{"compound": "ordered Si0.375Ge0.625", "space_group": "Pmm2, no. 25", "system": "-0.75% (100) biaxial strain", "method": "GGA-PBEsol", "minimum optical phonon frequency ω_min at the Γ point (imaginary modes negative) [cm^-1]": 76.32}
{"compound": "AuI", "system": "ultrathin sheet", "method": "PET-OMAD-S+D3(BJ) (machine-learned potential)", "remark": "doubtful: it relaxed to a cell whose proportions differ from the given one's by over 8%", "average in-plane Young's modulus Y2D [N/m]": 21.09}